Simulation summary

- a-InGaZnO4 at a low density of 5.24 g/cm³, O atom (bonded to 1 In, 1 Ga and 1 Zn at 1.83 to 2.05 Å) (the higher in coupling of 2 such), defect-free, quenched sample 7: r2SCAN with semicore states (remark: such values missed their lab check; a learned potential made the glass) ¹⁷O quadrupolar coupling constant C_Q 4.78 MHz
- indium zinc oxide (amorphous, 1 In per 3 Zn), O atom (bonded to 1 In and 3 Zn; 2.88 Å from the defect) at an O vacancy holding one H (charge -1; as H on metal; the missing O was bonded to 1 In and 3 Zn; nearest metals Zn at 2.0 Å, Zn at 2.1 Å, Zn at 2.4 Å, In at 2.5 Å and Zn at 3.1 Å): HSE06 on r2SCAN geometries (remark: such values missed their lab check; a learned potential made the glass; it may ionize in a larger cell; metals trap two of the electrons, and in HSE06 such forms are almost never as stable as charge +1; includes a lasting rearrangement of the glass) ¹⁷O quadrupolar coupling constant C_Q -1.52 MHz
- a-InGaZnO (In:Ga:Zn = 2:2:1), O atom (bonded to 3 In and 1 Ga at 1.83 to 2.49 Å), defect-free, quenched sample 8: r2SCAN with semicore states (remark: such values missed their lab check; a learned potential made the glass; the sign means little, as η is near 1) ¹⁷O quadrupolar coupling constant C_Q -2.76 MHz
- gallium zinc oxide (amorphous, 1 Ga per 2 Zn), O atom (bonded to 1 Ga and 3 Zn; 3.30 Å from the defect) at interstitial H (charge -1; as a hydroxyl; nearest metals Ga at 2.3 Å, Ga at 2.5 Å, Ga at 2.6 Å, Zn at 3.1 Å and Zn at 3.1 Å): HSE06 on r2SCAN geometries (remark: such values missed their lab check; a learned potential made the glass; metals trap two of the electrons, and in HSE06 such forms are almost never as stable as charge +1) ¹⁷O quadrupolar coupling constant C_Q 3.19 MHz
- amorphous In-Ga-Zn oxide (In:Ga:Zn = 1:1:4), O atom (bonded to 1 In and 3 Zn at 1.99 to 2.15 Å), defect-free, quenched sample 1: LAK on r2SCAN geometries (remark: such values missed their lab check; a learned potential made the glass; the sign means little, as η is near 1) ¹⁷O quadrupolar coupling constant C_Q -1.75 MHz
- amorphous-phase In2O3, O atom (bonded to 3 In at 2.05 to 2.11 Å), defect-free, quenched sample 1: r²SCAN (remark: such values missed their lab check; a learned potential made the glass) ¹⁷O quadrupolar coupling constant C_Q 4.31 MHz, ηQ 0.81
- indium gallium oxide (amorphous, 2 In per 1 Ga), O atom (bonded to 1 In and 2 Ga; 1.70 Å from the defect) at interstitial H (charge -1; as a hydroxyl; nearest metals Ga at 2.4 Å, In at 2.4 Å, Ga at 2.4 Å, In at 2.7 Å and Ga at 2.7 Å): HSE06 on r2SCAN geometries (remark: such values missed their lab check; a learned potential made the glass; the structure isn't a minimum in HSE06; metals trap two of the electrons, and in HSE06 such forms are almost never as stable as charge +1) ¹⁷O quadrupolar coupling constant C_Q -3.98 MHz
- a-InGaZnO (In:Ga:Zn = 1:3:2), O atom (bonded to 2 Ga and 1 Zn; 3.67 Å from the defect) at an O vacancy holding one H (charge -1; as H on metal; the missing O was bonded to 1 In, 1 Ga and 2 Zn; nearest metals Zn at 1.4 Å, Ga at 1.6 Å, Zn at 2.3 Å, In at 2.4 Å and Ga at 3.4 Å): r²SCAN (remark: such values missed their lab check; a learned potential made the glass; it may ionize in a larger cell; metals trap two of the electrons, and in HSE06 such forms are almost never as stable as charge +1) ¹⁷O quadrupolar coupling constant C_Q 4.33 MHz, ηQ 0.29